DFT results

## Ga<sub>3</sub>Al<sub>2</sub> (No. 43)
r2SCAN results
Bader volume averaged over Ga sites: 20.0 Å³
Bader volume averaged over Al sites: 13.5 Å³

## HfNiCuAl (P-3m1)
r2SCAN results
imaginary dielectric function ε<sub>2</sub> (interband only) at 0.5 eV: 27
imaginary dielectric function ε<sub>2</sub> (interband only) at 0.75 eV: 41
imaginary dielectric function ε<sub>2</sub> (interband only) at 1 eV: 28
imaginary dielectric function ε<sub>2</sub> (interband only) at 1.25 eV: 22
imaginary dielectric function ε<sub>2</sub> (interband only) at 1.5 eV: 15
imaginary dielectric function ε<sub>2</sub> (interband only) at 2 eV: 16

## PaPu4O10 (I4/m)
r2SCAN+U results
mean Bader charge on protactinium atoms: 2.97 e
mean Bader charge on plutonium atoms: 2.44 e
mean Bader charge on oxygen atoms: -1.27 e

## Rh<sub>4</sub>IrCu (No. 12)
r2SCAN results
Rh 4d PDOS per atom integrated over occupied states: 8.2
normalized first moment of the occupied Rh 4d projected density of states about E<sub>F</sub>: -3.04 eV
Ir 5d PDOS per atom integrated over occupied states: 7.8
normalized first moment of the occupied Ir 5d projected density of states about E<sub>F</sub>: -3.68 eV
Cu 3d PDOS per atom integrated over occupied states: 9.7
normalized first moment of the occupied Cu 3d projected density of states about E<sub>F</sub>: -2.73 eV